Computed values

## K4CdBi2 intermetallic [R-3m]
DFT (r2SCAN) results
formation energy: -0.5 eV/atom

## K4RhO5 [I4]
PBEsol+DMFT results
largest lasting moment of a d shell in the paramagnet: 1.744 μB
largest instantaneous moment of a d shell: 2.200 μB

## Hf3ZrS2Se6, isolated sheet
DFT-PBEsol results
electron affinity: 5.2 eV

## NiAuSn4 intermetallic [P2_1/c]
DFT (r2SCAN) results
formation energy: 0.0 eV/atom